{"compound": "CaF2", "space_group": "Fm-3m", "system": "O on F's site next to interstitial F", "method": "r2SCAN meta-GGA", "remark": "O_F–F_i(+1) has rearranged away from the named sites", "charge-state transition level (1+/0) referenced to the VBM [eV]": 1.03}
{"compound": "CuRhSnS₄", "space_group": "Imma, orthorhombic", "system": "(001) slab, outermost layer Cu, subsurface Rh₂S₄, from the bulk band edges", "method": "HSE06 hybrid DFT", "electron affinity [eV]": 4.46}
{"compound": "cesium hydroxide (CsOH)", "space_group": "Pnma, orthorhombic", "system": "substitutional S on the O site, growth conditions giving the lowest defect formation energy", "method": "r²SCAN with HSE06 band edges", "remark": "further charges may be stable", "formation energy (E_F = E_g/2) [eV]": 0.87}
{"compound": "SrInF₅", "space_group": "C2/c, monoclinic", "system": "(110) slab, outermost layer F, subsurface F and Sr, from the bulk band edges", "method": "HSE06 hybrid DFT", "electron affinity [eV]": 2.78}